DFT results

compound, symmetry, system, method, result
MgZn3O4, Pmn21, -, r2SCAN+rVV10, magnetic moment 0.0 μB/atom
BaLa2Co2ThO8, P4/mmm, -, HSE06, heat of formation -2.9 eV per atom
V4SiO6, Pnma, -, r2SCAN+U, average volume per atom 10 Å³/atom
Na4TiO4(1 1 1) surface, Cmcm, -, r2SCAN, surface energy σ 0.6 J/m2
ZnGa2TiN4, Pmn21, -, HSE06, magnetic moment 0.0 μB/atom
Ag15GaBP15N32, I-4, -, r2SCANh, heat of formation -0.2 eV per atom
LaAgBi10Ta4O28, P1, (001) surface, r2SCAN, surface energy σ 0.6 J/m2
Mg3Mo2O9, Pnma, (001) surface, r2SCAN, surface energy σ 0.5 J/m2
Nb15MnC16, Im-3m, -, r2SCAN, mass per unit volume 7.62 g/cm3; energy relative to competing phases 41 meV/atom; cohesive energy per atom 7.49 eV per atom; DOS at the Fermi level 0.44 per eV per atom
Cu11Hg6CdSn5BTe24, P1, -, HSEsol, mass per unit volume 6.80 g/cm3
orthorhombic MnCoSi, Pnma, -, r2SCAN, K_0 168 GPa
Ba3Sr3Be2O8, R32, -, PBE0, heat of formation -2.7 eV per atom